| Crystal | Space group | Case | Functional | Remark | Result |
|---|---|---|---|---|---|
| Sr2ZrRuO6 | Pmna | - | revTPSS | - | N(E) within ~0.4 eV of E<sub>F</sub> 0.229 states/eV per atom; spin polarization P close to the Fermi level -70.10 %; largest atomic spin magnetic moment 1.404 Bohr magnetons |
| Mg14SiAs | Amm2 | - | DFT-r2SCAN | - | N(E) within ~0.4 eV of E<sub>F</sub> 0.389 states/eV per atom |
| TaNbN2 | P3m1 | - | r²SCAN+rVV10 | - | N(E) within ~0.4 eV of E<sub>F</sub> 0.269 states/eV per atom |
| WTi<sub>2</sub>SnS<sub>8</sub> | C2/m | under uniaxial strain of +2% in the [001] direction, other dimensions fixed | MS2 | - | N(E) within ~0.4 eV of E<sub>F</sub> 0.367 states/eV per atom |
| HfZrMo<sub>2</sub>Si<sub>2</sub> | Pmc2<sub>1</sub> | +0.8% (001) biaxial strain | MS2 | - | N(E) within ~0.4 eV of E<sub>F</sub> 0.442 states/eV per atom |
| Cr<sub>2</sub>MoO<sub>9</sub> | P4/mmm | under an applied pressure of 10 GPa | DFT-PBEsol | doubtful | N(E) within ~0.4 eV of E<sub>F</sub> 0.454 states/eV per atom |
| Hf4Ti4Si5 | Cmmm | +3% biaxial strain in the (001) plane, other dimensions held | DFT-PBE | - | N(E) within ~0.4 eV of E<sub>F</sub> 0.949 states/eV per atom; direction-averaged in-plane stress σ<sub>ip</sub> (positive for tension) 6.649 GPa |
| Pd<sub>3</sub>NiSi<sub>8</sub> | Cmmm | - | PW91 | - | N(E) within ~0.4 eV of E<sub>F</sub> 0.334 states/eV per atom |
| Nb4Co7Cu | P2/m | +1.5% uniaxial strain along [001], other dimensions held | DFT-PBE | - | N(E) within ~0.4 eV of E<sub>F</sub> 1.554 states/eV per atom; total energy per atom referenced to zero strain 2.937 meV/atom; axial stress under uniaxial loading (tensile positive) 4.809 GPa |
| SbB<sub>7</sub>N<sub>8</sub> | P-6m2 | - | DFT-PBE | - | N(E) within ~0.4 eV of E<sub>F</sub> 0.104 states/eV per atom |
| YAu<sub>4</sub>Al<sub>8</sub> | I4/mmm | - | DFT-PBE | - | N(E) within ~0.4 eV of E<sub>F</sub> 0.348 states/eV per atom |
| Ga2Al4N3Sb3 | P3m1 | at 2 GPa | DFT (LDA) | - | N(E) within ~0.4 eV of E<sub>F</sub> 0.286 states/eV per atom |
| Ta<sub>3</sub>CP<sub>2</sub> | Amm2 | - | r²SCAN+rVV10 | - | N(E) within ~0.4 eV of E<sub>F</sub> 0.338 states/eV per atom |
| InB<sub>5</sub>N<sub>5</sub>P | Amm2 | - | PBE+D3(BJ) | - | N(E) within ~0.4 eV of E<sub>F</sub> 0.088 states/eV per atom |
| WMo<sub>3</sub>SeTe<sub>7</sub> | Pm | - | rev-vdW-DF2 | - | N(E) within ~0.4 eV of E<sub>F</sub> 0.340 states/eV per atom |
| CsTe2O6 | Fd-3m | - | DFT-r2SCAN | - | N(E) within ~0.4 eV of E<sub>F</sub> 0.059 states/eV per atom |
| Sn<sub>5</sub>CdO<sub>6</sub> | Pmm2 | +1% (001) biaxial strain | DFT (LDA) | doubtful | N(E) within ~0.4 eV of E<sub>F</sub> 0.124 states/eV per atom |
| Ba<sub>2</sub>CaNb<sub>3</sub>O<sub>9</sub> | Cmmm | uniaxial strain ε = -1% along [100] | DFT-PBE | - | N(E) within ~0.4 eV of E<sub>F</sub> 0.235 states/eV per atom |
| W<sub>2</sub>GeSiO<sub>8</sub> | P3m1 | - | DFT-PBE | doubtful | N(E) within ~0.4 eV of E<sub>F</sub> 0.269 states/eV per atom |
| InNbC<sub>2</sub> | P3m1 | ordering with P3m1 symmetry, 25% of pairs unlike | DFT-PBE | - | N(E) within ~0.4 eV of E<sub>F</sub> 0.327 states/eV per atom |
| Au<sub>9</sub>HgSn<sub>2</sub> | C2 | - | r²SCAN+rVV10 | - | N(E) within ~0.4 eV of E<sub>F</sub> 0.275 states/eV per atom |
| CuSe | Cmcm | +2.25% uniaxial strain along [001] | DFT-PBE | - | N(E) within ~0.4 eV of E<sub>F</sub> 0.370 states/eV per atom; total energy per atom referenced to zero strain 2.885 meV/atom; axial stress under uniaxial loading (tensile positive) 2.086 GPa |
| IrAl<sub>5</sub> | R-3c | -0.8% (0001) biaxial strain | RPBE | - | N(E) within ~0.4 eV of E<sub>F</sub> 0.407 states/eV per atom; total energy per atom referenced to zero strain 1.471 meV/atom; direction-averaged in-plane stress σ<sub>ip</sub> (positive for tension) -2.053 GPa |
| Zr<sub>7</sub>NiSi<sub>8</sub> | Pm | - | DFT-r2SCAN | - | N(E) within ~0.4 eV of E<sub>F</sub> 0.417 states/eV per atom |
| V<sub>2</sub>Se<sub>5</sub> | Pbam | under an applied pressure of 3 GPa | DFT-r2SCAN | - | N(E) within ~0.4 eV of E<sub>F</sub> 0.585 states/eV per atom; spin polarization P close to the Fermi level 33.32 %; largest atomic spin magnetic moment 1.325 Bohr magnetons |
| WMo<sub>3</sub>STe<sub>7</sub> | Pm | +4.5% shear deformation between [010] and [001] | r²SCAN+D3(BJ) | - | N(E) within ~0.4 eV of E<sub>F</sub> 0.285 states/eV per atom; total energy per atom referenced to zero strain 3.547 meV/atom; shear stress 0.985 GPa |
| Nb<sub>3</sub>ZrO<sub>8</sub> | Cmmm | - | DFT-PBE | doubtful: the average over energy may be far from the value at the Fermi level itself, and can even change the other way | N(E) within ~0.4 eV of E<sub>F</sub> 0.830 states/eV per atom |
| AgH<sub>2</sub>N | I-4 | under an applied pressure of 2 GPa | revTPSS | - | N(E) within ~0.4 eV of E<sub>F</sub> 0.036 states/eV per atom |
| ReMoO6 | P4/mnc | - | r²SCAN+rVV10 | doubtful | N(E) within ~0.4 eV of E<sub>F</sub> 0.143 states/eV per atom |
| Y<sub>2</sub>Zn<sub>17</sub> | R-3m | uniaxial strain ε = +2.4% along [0001] | PBE+D2 | - | N(E) within ~0.4 eV of E<sub>F</sub> 0.237 states/eV per atom |
| NbMoS<sub>4</sub> | P-3m1 | -1.6% (0001) biaxial strain | DFT (LDA) | doubtful: the average over energy may be far from the value at the Fermi level itself, and can even change the other way | N(E) within ~0.4 eV of E<sub>F</sub> 0.351 states/eV per atom |
| La<sub>2</sub>Ni<sub>7</sub> | R-3m | - | DFT-PBE | - | N(E) within ~0.4 eV of E<sub>F</sub> 0.939 states/eV per atom |